At the r²SCAN+rVV10 level, a single Al atom adsorbed at an A-type, square-microfaceted step of Re(0001) shows a shortest distance to an Re atom at the bottom of the step of 2.63 angstrom and a magnitude of the Hirshfeld-partitioned spin moment at the step foot of 0.00 μB.